Computed values

Na2CoSnO4 in C2/m, -2% biaxial strain in the (001) plane by DFT (r2SCAN) => distance from Co to its farthest first-shell neighbor 2.249 angstrom, strain perpendicular to the (001) plane 1.281 %
LaZnPO in P4/nmm, no. 129 by DFT (PBE) => single-crystal elastic constant C33 98.93 GPa, single-crystal elastic constant C44 29.22 GPa, Voigt-Reuss-Hill Poisson ratio ν_VRH 0.269, longitudinal sound speed in the polycrystalline material 4.706 km/s, transverse acoustic velocity v_T in polycrystalline form 2.644 km/s, Debye temperature from elastic constants 332.3 K
Al4As3Sb in Pmm2, no. 25, biaxially strained by -0.8% in the (100) plane by GFN1-xTB (tight binding) => atomic volume 22.3 Å³ per atom
Ba2SbVO6 in P4/mmm, no. 123 by DFT (PBE) => cell parameter a 4.082 angstrom, unit-cell parameter c 8.286 angstrom, volumetric mass density 6.536 g/cm^3, mean distance to the closest neighbouring atom 2.193 angstrom
YSc2N3 in I4/mmm, no. 139, biaxially strained by +1.6% in the (001) plane by DFT (PBEsol) => atomic volume 12.6 Å³ per atom
CrNiHgZn in P4mm, no. 99, pressurized to 8 GPa by DFT (PBE) => average DOS within approximately ±0.2 eV of the Fermi level 0.472 states/eV per atom, mean Fermi velocity ⟨v_F⟩ 4.160 10⁵ m/s, spin polarisation of the electronic states near the Fermi level -21.10 %, maximum local spin moment 3.066 μB
PtHg2 in P4/mmm, +3% uniaxial strain along [110], other dimensions held by WC => average DOS within approximately ±0.2 eV of the Fermi level 0.340 states/eV per atom, mean Fermi velocity ⟨v_F⟩ 9.094 10⁵ m/s
TaNb2C3 in P-6m2, no. 187 by PET-OMat-S (machine-learned potential) => bulk modulus K 269 GPa